amorphous InGaZnO4 of low density (5.53 g/cm³), nearest metal to an H on metal at interstitial H (charge -1) | LAK ΔSCF on r²SCAN geometries (remark: not checked against measurements; a learned potential made the glass; without the cell's charged background, about 0.2 eV higher per unit of positive charge; some sites include a lasting rearrangement of the glass; most sites probably have a lower form) | min. ΔBE(Zn 2p) (15 Zn sites, vs. mean Zn BE of the defect-free film) -0.51 eV | Zn 2p core-level binding energy shift relative to the Zn average in the defect-free film (maximum over 15 sites where the atom is Zn) 0.56 eV | mean Zn 2p binding-energy shift of the 8 sites coordinated by 3 O and 1 H, referenced to the mean for Zn in the defect-free film -0.16 eV | mean Zn 2p binding-energy shift of the 6 sites coordinated by 4 O and 1 H, referenced to the mean for Zn in the defect-free film 0.08 eV